1. BN (space group F-43m), C on N's site next to a vacancy of N, charge +1, spin 1/2, about Cs symmetry, nucleus: B with 4 N at 1.55 to 1.60 Å, 2.41 Å from the atom with the most spin, mean of 2 alike: r2SCAN on HSE06 geometries ¹¹B quadrupolar coupling constant C<sub>Q</sub> 0.64 MHz, Voronoi spin population of the atom 0.007 electrons